First-principles data

Formula	Symmetry	Functional	Result
orthorhombic Sr4Sn3O10	Cmce, No. 64	r²SCANh	V/N 14.8 Å3/atom
orthorhombic RuIr3O8	Immm, No. 71	r2SCAN	maximum magnetic moment on an individual atom 0.49 μB; magnetization 0.05 T; abs(P(E_F)) 9 %; ferromagnetic stabilization energy relative to the lowest competing magnetic order 9 meV per magnetic atom
hexagonal antiperovskite Ba3SbN	P63/mmc	G0W0@r²SCAN (with r²SCAN's spin-orbit coupling added)	computed smallest direct gap from G0W0 with spin-orbit coupling 1.41 eV; computed offset of the smallest direct gap above the band gap in G0W0 with SOC 0.00 eV
orthorhombic FeTh2N3	Immm, No. 71	r2SCAN	shear modulus G 93 GPa; Young's modulus 236 GPa